monoclinic IrPtGe$_2$ (space group P2$_1$/m) was studied in v2-sregTM, where its DOS within ~0.2 eV of E$_F$ equals 0.159 states/eV per atom.

Te replacing Se in trigonal Y$_3$Se$_2$ (space group P-3m1) (1 of 14 replaced) was studied in SevenNet-0 (machine-learned potential), where its substitutional energy equals 0.90 eV.

Within r²SCAN, monoclinic Mo$_3$S$_2$Se$_4$ (space group Cm) is found to have a calculated direct band gap of 1.528 eV.

Within GGA-PBEsol, the (010) surface of Ga5AlP4As2 (space group Cm) (11.7 Å film) is found to have an ionization potential (IP) of 5.25 eV.